optB88-vdW+U predicts that triclinic Fe<sub>3</sub>As<sub>2</sub>O<sub>8</sub> in P-1, no. 2 (biaxially strained by +2% in the (001) plane) has a maximum site-projected spin moment of 3.748 μB. HSE06 gives orthorhombic FePd<sub>4</sub>Au in Pmmm, no. 47 (FM configuration) a maximum site-projected spin moment of 3.742 μB. MGGAC gives orthorhombic LaMn<sub>2</sub>SiN in Cmcm, no. 63 a maximum site-projected spin moment of 3.652 μB. HSE06 gives tetragonal Sr<sub>4</sub>CuO<sub>5</sub> in I4/m, no. 87 a maximum site-projected spin moment of 0.705 μB.